DFT results

Within PBE, LiNiH3 in Pm-3m is found to have a volumetric mass density of 3.33 g/cc, a formation energy with respect to competing phases of -62 meV/atom, a crystal binding energy relative to isolated atoms of 2.88 eV/atom and a D(EF) of 0.14 per eV per atom.

orthorhombic Sn9La4Ge in No. 38 was studied in r2SCAN, where its volumetric mass density equals 7.18 g/cc, its formation energy with respect to competing phases equals 20 meV/atom, its crystal binding energy relative to isolated atoms equals 4.12 eV/atom and its D(EF) equals 0.37 per eV per atom.